First-principles data

Formula & Symmetry & Theory & Remark & Result \\
\hline
In4BAs3Sb2 & R3m, no. 160 & PET-OMat-S (machine-learned potential) & - & elastic stiffness c11 46.99 GPa; elastic stiffness c12 47.82 GPa; elastic stiffness c13 30.72 GPa; elastic stiffness c33 96.80 GPa; elastic stiffness c44 18.14 GPa \\
RuCo2Ga & Fm-3m, no. 225 & PET-OMat-S (machine-learned potential) & - & elastic stiffness c11 184.6 GPa; elastic stiffness c12 191.5 GPa; elastic stiffness c44 113.6 GPa \\
AsGa3N4 & R3m, no. 160 & PET-OMat-S (machine-learned potential) & - & elastic stiffness c11 193.3 GPa; elastic stiffness c12 144.1 GPa; elastic stiffness c13 63.72 GPa; elastic stiffness c33 155.3 GPa; elastic stiffness c44 -105.5 GPa \\
Co2RhAl & P4/mmm, no. 123 & hybrid DFT (HSE06) & doubtful: the cell is unstable against strain in DFT & elastic stiffness c11 11.89 GPa; elastic stiffness c12 202.5 GPa; elastic stiffness c13 187.5 GPa; elastic stiffness c33 25.53 GPa; elastic stiffness c44 -28.70 GPa \\
tetragonal YNbO4 & I41/a & DFT (PBEsol) & doubtful: the cell is unstable against strain in DFT & elastic stiffness c11 255.4 GPa; elastic stiffness c12 130.7 GPa; elastic stiffness c13 68.38 GPa; elastic stiffness c33 212.7 GPa; elastic stiffness c44 33.02 GPa \\
Ti3Pt2Au & P4/mmm, no. 123 & DFT (PBEsol) & doubtful: the cell is unstable against strain in DFT & elastic stiffness c11 177.8 GPa; elastic stiffness c12 246.6 GPa; elastic stiffness c13 123.6 GPa; elastic stiffness c33 358.1 GPa; elastic stiffness c44 63.16 GPa \\
Rh2IrSb & I4/mmm, no. 139 & SevenNet-l3i5 (machine-learned potential) & doubtful: it relaxed to a cell whose proportions differ from the given one's by over 8% & elastic stiffness c11 189.7 GPa; elastic stiffness c12 202.0 GPa; elastic stiffness c13 169.7 GPa; elastic stiffness c33 198.3 GPa; elastic stiffness c44 14.96 GPa \\
Al5N3As2 & R3m, no. 160 & PET-OMat-S (machine-learned potential) & - & elastic stiffness c11 135.2 GPa; elastic stiffness c12 92.82 GPa; elastic stiffness c13 35.89 GPa; elastic stiffness c33 198.6 GPa; elastic stiffness c44 -17.15 GPa \\